Calculated properties

[MACE-MPA-0 (machine-learned potential)] LaZnAsO (R-3m): enthalpy of formation = -1.94 eV per atom
[GAM] KBaTi₂O₆ (Fm-3m, cubic) (remark: doubtful): B0 = 145 GPa
[r²SCAN] Na₂H₂ClF₃ (Pm, monoclinic), +4.5% (001) biaxial strain, out-of-plane dimension fixed: calculated E_gap = 5.50 eV
[BLYP] PdPtSi (F-43m, cubic): lowest q = 0 optical phonon frequency ν_opt (minus sign if imaginary) = 149.1 cm^-1